Computed values

BaCu2SnTe4 (space group P3121) by r²SCAN+rVV10 -> formation energy -0.62 eV/atom
AlB2-type Si2Th by DFT-r2SCAN -> formation energy -0.62 eV/atom [expt.: formation enthalpy -174.1 kJ/mol (hexagonal, 298 K)]
Li2InGa2Si2As (space group P3m1) by r²SCAN+rVV10 -> formation energy -0.25 eV/atom
beta-O4Sr2V by r²SCAN+U -> formation energy -2.99 eV/atom
F3RhSn3 (space group R-3c) by r²SCAN+rVV10 -> formation energy -1.71 eV/atom
CoCuBe6 (space group Fm-3m) by DFT-r2SCAN -> formation energy -0.10 eV/atom
In2O6W (space group P321) by DFT-r2SCAN -> formation energy -2.06 eV/atom
ordered Rb0.5K0.5TaO3 (space group R3m) by DFT-r2SCAN -> formation energy -2.88 eV/atom
Fe16MnSi8Ti7 (space group I4mm) by DFT-r2SCAN -> formation energy -0.42 eV/atom
Ba8Pd3Pt2 (space group C2/m) by DFT-r2SCAN -> formation energy -0.59 eV/atom
O4SeTe (space group P42/n) by r²SCAN+D4 -> formation energy -0.94 eV/atom
AlLiS4Zn2 (space group I-4) by DFT-HSE06 -> formation energy -1.19 eV/atom
HfPo2Te3 (space group Cmcm) by vdW-DF3-opt2 -> formation energy -0.37 eV/atom
S5Sc4SiY2 (space group C2/m) by DFT-PBEsol -> formation energy -1.84 eV/atom
TlV3O9 (space group C2/m) by r²SCAN+rVV10 -> formation energy -2.21 eV/atom
Ba2O6PbTi (space group P63/mmc) by DFT-r2SCAN -> formation energy -2.64 eV/atom
ZnP2N4 (space group I-42d) by DFT-r2SCAN -> formation energy -0.41 eV/atom
LiAlSiTe4 (space group Pm) by DFT-r2SCAN -> formation energy -0.45 eV/atom
MgWO4 (space group C2/m) by r²SCAN+U -> formation energy -2.56 eV/atom [expt.: MgWO4 (P2/c): formation enthalpy -345.2 kcal/mol (298 K)]
CuGaSe2 (space group P-4m2) by DFT-r2SCAN -> formation energy -0.56 eV/atom [expt.: CuGaSe2 (I-42d): formation enthalpy -316.6 kJ/mol]
AgKN4Ta2 (space group P-3m1) by DFT-HSE06 -> formation energy -0.68 eV/atom
Al6C4Mn (space group P-3m1) by DFT-r2SCAN -> formation energy -0.13 eV/atom
As8BeCd2Zn (space group P1) by r²SCAN+rVV10 -> formation energy -0.12 eV/atom
In2Pb (space group P-3m1) by DFT-PBEsol -> formation energy 0.02 eV/atom
AgNb3 (space group Pm-3n) by r²SCAN+rVV10 -> formation energy 0.19 eV/atom
CH2BN (space group Pmm2) by r²SCAN+rVV10 -> formation energy -0.67 eV/atom
Cs2Ge2HfO6 (space group R-3m) by r²SCAN+rVV10 -> formation energy -2.39 eV/atom
O20Ta3V5 (space group P1) by r²SCAN+U -> formation energy -2.65 eV/atom
Cu3NaO2 (space group Ibam) by r²SCAN+U -> formation energy -0.86 eV/atom
AlGeO3 (space group P21/c) by DFT-HSE06 -> formation energy -2.34 eV/atom
HgI2Te2Zn2 (space group P-4m2) by r²SCAN+rVV10 -> formation energy -0.47 eV/atom
Sb10Zn13 (space group C2) by DFT-r2SCAN -> formation energy -0.04 eV/atom